{"compound": "YScInN3", "space_group": "P3m1", "system": "Ti substituting for Y, 1 in 4", "method": "LDA", "theoretical maximum gap around the Fermi energy [eV]": 0.974, "theoretical HOMO-LUMO energy gap ΔEHL [eV]": 0.000}